Computed values

| Compound | Symmetry | Case | Functional | Remark | E_vac − E_CBM [eV] |
|---|---|---|---|---|---|
| rhombohedral Al₄InP₃As₂ | R3m, No. 160 | (112̄0) surface plane, film 4.0 angstroms in thickness | PBE | - | 3.68 |
| trigonal indium sulfide | P3̄m1, No. 164 | sheet, layer count 2 | vdW-DF-cx | - | 6.05 |
| AlP | - | (110) film, about 10 Å thick, with As for the outermost P | PBEsol | - | 4.74 |
| hexagonal potassium phosphide | P6₃/mmc, No. 194 | (0001) surface plane, film 10.1 angstroms in thickness | PBEsol | - | 1.85 |
| trigonal Cd₂SrP₂ | P3̄m1, No. 164 | (0001) surface plane, film 22.0 angstroms in thickness | PW91 | - | 3.41 |
| tetragonal ordered Sc₀.₅In₀.₅N | P4/mmm, No. 123 | (110) surface plane, film 4.6 angstroms in thickness | PBE | - | 3.71 |
| rhombohedral ordered Si₀.₅Ge₀.₅ | R3̄m, No. 166 | (0001) surface plane, H-capped slab of thickness 6.5 Å | PBE0@PBE | - | 2.82 |
| trigonal HfSSe | P3m1, No. 156 | sheet, layer count 2 | HSE06@PBE | doubtful | 4.74 |